Simulation summary

[r2SCAN] BaMg6Ag2 in P4/mmm: absorption of a small sphere in water (400 to 700 nm) = 13 μm²/μm³, absorption of a small sphere in water (700 to 1350 nm) = 2.6 μm²/μm³
[r2SCAN] SrCdAsF in P4/nmm: electrons per atom (filled shells, Cd 4d) = 10, band centre from the valence band top (filled shells, Cd 4d) = -8.91 eV, electrons per atom (filled shells, As 4s) = 1.8, band centre from the valence band top (filled shells, As 4s) = -10.39 eV, electrons per atom (filled shells, As 4p) = 4.7, band centre from the valence band top (filled shells, As 4p) = -2.07 eV
[r2SCAN+U] Ca₂GaMoO₆ in P2₁/c: site moments (Mo) = 0.53 μB
[r2SCAN] CsCdPdF5 in Imma: distance to the next valence band = 0.79 eV
[r2SCAN+rVV10] Pt₂RhTe₆ in P-31m: interband ε2 (3 eV) = 13, interband ε2 (5 eV) = 6.2
[r2SCAN] Ba₂Pd₅Si₄ in Cmce: plasma frequency = 2.81 eV, rms Fermi velocity = 4.05 ×10⁵ m/s, resistivity times mean free path = 27.7 ×10⁻¹⁶ Ω m², lowest plasma frequency = 2.36 eV, highest plasma frequency = 3.32 eV, resistivity times mean free path along best axis = 20.0 ×10⁻¹⁶ Ω m²
[r2SCAN+rVV10] C22H16Cl2CuN8O8 in P-1: energy above hull = 538 meV/atom, cohesive energy = 4.83 eV/atom, density = 1.88 g/cm³
[r2SCAN] MgZn₂Ga₈ in C2/m: permittivity at 633 nm (ε1) = -48, permittivity at 633 nm (ε2) = 26
[r2SCAN] Y4RhSnGe4 in C2/m: mean Bader charge (Y) = 1.60 e, mean Bader charge (Rh) = -1.01 e, mean Bader charge (Sn) = -0.63 e, mean Bader charge (Ge) = -1.19 e
[r2SCAN+rVV10] K₂YInCl₆ in R3: calculated least direct gap = 3.85 eV
[HSE06] Rb₂ThI₅Cl in I4mm: calculated band gap = 3.71 eV
[r2SCAN] RuIr₆Ga in P4/mmm: resistivity times mean free path along worst axis = 16.7 ×10⁻¹⁶ Ω m²